Calculations on the Y-Mg-Al compound Y₂MgAl (space group #225) (element: Al) with r²SCAN yield a surface energy of the most stable facet and termination of 1.14 J m-2.
With r²SCAN, we obtain for BaTh2W6Si6C3 (space group P4/mmm) a surface energy of the most stable facet and termination of 0.15 J m-2 and a work function of the most stable termination of the lowest-energy surface of 2.16 eV.